{"formula": "interstitial F at the Σ11 (113)[1-10] symmetric tilt grain boundary in L12 Al3Sc", "case": "area per solute atom of 1.11 nm²", "xc": "r2SCAN", "remark": "not checked against measurements", "segregation energy at the most stable site, relative to an interstitial site in bulk Al3Sc (negative = favourable) [eV]": -1.33}
{"formula": "Al3Sc(111) / SiO2(0001) α-quartz (O-terminated) coincidence interface containing interstitial B", "case": "one impurity atom per 0.87 nm², near-coincidence match of 3:4 surface cells, in-plane rotation 30°, misfit accommodated by straining SiO2 1.7% and 1.7%", "xc": "RPBE", "remark": "not checked against measurements; an idealized interface, with no sites tried inside the SiO2; the partner has distorted; a lower structure may exist", "segregation energy at the most stable site, relative to an interstitial site in bulk Al3Sc (negative = favourable) [eV]": -1.55}